Q: What does HSE06 give for MnCs3F7 (No. 127)?
A: The formation enthalpy is -2.80 eV atom⁻¹.

Task: estimate the r2SCAN result for Ce6WO12 (R-3).
Answer: calculated Eg 0.00 eV